- Al$_3$Ga$_3$As$_4$Sb$_2$ in P3m1, neutral Sb self-interstitial (Sb$_{\mathrm{i}}$), 48 atoms per supercell, pure elements as reference: DFT (LDA) (remark: doubtful: it includes the strain energy of another functional's geometry) E$_f$ 3.2 eV